DFT results

r²SCAN+rVV10 predicts that the reaction O-H* + HfCl4 → O-HfCl3* + HCl at a full inhibitor layer of benzotriazole (bound by benzotriazole + OH* → C6H4N3* + H2O; 4.2 per nm²), less one molecule per cell, on amorphous HfO2 with 6.7 OH per nm² (1.19 nm² cell) (remark: an unconfirmed saddle; one patch of a glass that a learned potential made) has a reacting H-Cl distance at the transition state of 1.37 Å, a reacting Hf-O distance at the transition state of 1.97 Å, a reacting O-H distance at the transition state of 1.55 Å and a reacting Hf-Cl distance at the transition state of 2.68 Å.
rev-vdW-DF2//r²SCAN+rVV10 gives the reaction Ru(EtCp)* + H2 → RuH(EtCp)* + H* (with that H on an atom that held the fragment) on TiN(111), with a full layer of O in the places of the next N, and H on one O in three, carrying the product of O-H* + Ru(EtCp)2 → O-Ru(EtCp)* + EtCpH (0.93 nm² of surface per supercell) (remark: not checked against measurements; the precursor's own reaction is doubtful; the reference surface relaxed to a lower form) an activation energy from the adsorbed state of 0.59 eV, an energy of the transition state with respect to the separated reactants of 0.48 eV and a ΔE$_r$ for forming the adsorbed products from the non-interacting reactants of 0.32 eV.
transition-state theory on r²SCAN+rVV10 predicts that bis(1-dimethylamino-2-propoxo)copper adsorbed on a full inhibitor layer of (dimethylamino)trimethylsilane (bound by SiMe3(NMe2) + H* → SiC3H9* + C2H7N; 2.8 per nm²), less one molecule per cell, on a-SiO$_2$ (4.1 OH/nm²) (supercell area 1.45 nm², p$_{gas}$ = 10 Pa) (remark: not checked against measurements; one patch of a glass that a learned potential made; the slab has a lower form; with estimated vibrations) has a common logarithm of the fraction of sites occupied by the intact molecule at equilibrium at 250 °C, disregarding reactions of -5.3.